Calculated properties

Within r2SCAN, hexagonal ZrSiC2 [P6_3mc, No. 186] is found to have a formation energy per atom of -0.1 eV per atom. Within HSE06, tetragonal MoFe3Si2 [P4/mmm, No. 123] is found to have a softest optical mode frequency at q = 0 (negative if unstable) of 142.5 cm⁻¹. rhombohedral SrCd2TeO6 [R-3, No. 148] was studied in HSE06, where its elastic tensor component C33 equals 192.3 GPa, its elastic tensor component C44 equals 56.87 GPa, its Voigt-Reuss-Hill Poisson ratio ν_VRH equals 0.283, its aggregate compressional wave velocity V_P equals 5.623 km/s, its S-wave velocity of the polycrystalline material equals 3.095 km/s and its elastic Debye temperature θ_D equals 427.2 K. orthorhombic Zr3Zn [Pmmm, No. 47] was studied in LDA (remark: doubtful), where its average Fermi velocity equals 2.853 10⁵ m/s. Within GFN1-xTB (tight binding), CV2 [P-3m1] (+2.4% uniaxial strain along [11-20]) (remark: without LO-TO splitting) is found to have a top zone-centre optical mode of 432 cm⁻¹. Within PET-OMat-S (machine-learned potential), tetragonal Zr3MoPt2 [P4/mmm, No. 123] is found to have a bulk modulus B_0 of 154 GPa. Within mBEEF, tetragonal GaAl2P2As [I-4m2, No. 119] (+1.5% biaxial strain parallel to (001)) is found to have a strain energy of 4.443 meV per atom and an avg. in-plane stress (+ = tension) of 1.799 GPa. Within HSE06, tetragonal HfNi [P4/nmm, No. 129] is found to have a DOS within ~0.2 eV of E_F of 0.861 states/eV per atom and an average Fermi velocity of 2.290 10⁵ m/s. monoclinic Li3H3I2ClBr3 [Cm, No. 8] was studied in PBEsol, where its bulk modulus B_0 equals 11 GPa. Cu2MgSiSe2Te2 [Fmm2] was studied in HSE06, where its volume equals 25 Å³ per atom. WC-type RuB was studied in AM05, where its volume equals 10 Å³ per atom. rhombohedral Ga3Al4P6Bi [R3m, No. 160] was studied in LDA (remark: doubtful: it includes the strain energy of another functional's geometry), where its formation energy per atom equals -0.4 eV per atom. Cu2HgPbSe2Te2 [Fmm2] was studied in r²SCAN+rVV10, where its volume equals 28 Å³ per atom. orthorhombic HfTaN [Cmmm, No. 65] (in the HfZrN lattice) was studied in HSE06, where its DOS within ~0.2 eV of E_F equals 0.412 states/eV per atom. tetragonal HfAgGa2 [P4/mmm, No. 123] was studied in r2SCAN, where its softest optical mode frequency at q = 0 (negative if unstable) equals 85.89 cm⁻¹. Within HSEsol, orthorhombic BaYAuTe3 [Cmcm, No. 63] is found to have a theoretical band gap of 1.1 eV.